DFT results

compound  symmetry  case  theory  remark  result
beta-N₄Si₃  -  Bi on the Si site, μ_tot(q = 0) = 1 μB, μ_tot(q = -1) = 0 μB, q = 0 in a metastable atomic configuration  r²SCAN  it has rearranged away from the named sites; one charge is never the lowest (negative U); such values missed their lab check  relaxation energy (charge 0, from the geometry of charge -1) 0.76 eV; Huang Rhys factor (charge 0, from the geometry of charge -1) 10; effective phonon energy (charge 0, along the 0/-1 configuration coordinate) 62 meV; relaxation energy (charge -1, from the geometry of charge 0) 0.89 eV; Huang Rhys factor (charge -1, from the geometry of charge 0) 11; effective phonon energy (charge -1, along the 0/-1 configuration coordinate) 71 meV
monoclinic HfO₂  No. 14  Be on the Hf site, μ_tot(q = 0) = 0 μB, μ_tot(q = -1) = 1 μB, q = -1 in a metastable atomic configuration  r²SCAN  it has rearranged away from the named sites; the same atoms are lower as another defect; one charge is never the lowest (negative U); such values missed their lab check  relaxation energy (charge -1, from the geometry of charge 0) 3.79 eV
α-quartz O₂Si  -  vanadium on the Si site, overall spin moment 0 μB when the defect charge is +1, 1 μB when it is 0  r²SCAN  such values missed their lab check  relaxation energy (charge +1, from the geometry of charge 0) 1.12 eV; Huang Rhys factor (charge +1, from the geometry of charge 0) 20; effective phonon energy (charge +1, along the +1/0 configuration coordinate) 47 meV; relaxation energy (charge 0, from the geometry of charge +1) 1.17 eV; Huang Rhys factor (charge 0, from the geometry of charge +1) 20; effective phonon energy (charge 0, along the +1/0 configuration coordinate) 48 meV
zinc-blende Si₀.₅Ge₀.₅  -  Pd on the Si site, atomically ordered alloy, net magnetization 1 μB/cell (q = +1), 0 μB/cell (q = 0)  DD-r²SCAN  the same atoms are lower as another defect; the spin is unsure; such values missed their lab check  relaxation energy (charge +1, from the geometry of charge 0) 0.11 eV; Huang Rhys factor (charge +1, from the geometry of charge 0) 8.3; effective phonon energy (charge +1, along the +1/0 configuration coordinate) 13 meV; relaxation energy (charge 0, from the geometry of charge +1) 0.12 eV; Huang Rhys factor (charge 0, from the geometry of charge +1) 8.5; effective phonon energy (charge 0, along the +1/0 configuration coordinate) 14 meV
diamond cubic Si  Fd-3m  Ga on Si's site next to a vacancy of Si, net spin 0 μB at charge +1 and 1 μB at charge 0  r²SCAN  such values missed their lab check  relaxation energy (charge +1, from the geometry of charge 0) 0.10 eV; Huang Rhys factor (charge +1, from the geometry of charge 0) 7.4; effective phonon energy (charge +1, along the +1/0 configuration coordinate) 14 meV; relaxation energy (charge 0, from the geometry of charge +1) 0.09 eV; Huang Rhys factor (charge 0, from the geometry of charge +1) 7.7; effective phonon energy (charge 0, along the +1/0 configuration coordinate) 12 meV
4H-CSi  -  Ir on the Si site, h configuration on the Si sublattice, M(q = +1) = 0 μ_B, M(q = 0) = 1 μ_B  HISS  such values missed their lab check  relaxation energy (charge +1, from the geometry of charge 0) 0.33 eV; Huang Rhys factor (charge +1, from the geometry of charge 0) 4.4; effective phonon energy (charge +1, along the +1/0 configuration coordinate) 68 meV; relaxation energy (charge 0, from the geometry of charge +1) 0.34 eV; Huang Rhys factor (charge 0, from the geometry of charge +1) 4.4; effective phonon energy (charge 0, along the +1/0 configuration coordinate) 69 meV
wurtzite GaN  P63mc  interstitial H, net spin 1 μB at charge 0 and 0 μB at charge -1  HISS  one charge is never the lowest (negative U); such values missed their lab check  relaxation energy (charge 0, from the geometry of charge -1) 1.03 eV; Huang Rhys factor (charge 0, from the geometry of charge -1) 24; effective phonon energy (charge 0, along the 0/-1 configuration coordinate) 39 meV; relaxation energy (charge -1, from the geometry of charge 0) 1.23 eV; Huang Rhys factor (charge -1, from the geometry of charge 0) 26; effective phonon energy (charge -1, along the 0/-1 configuration coordinate) 45 meV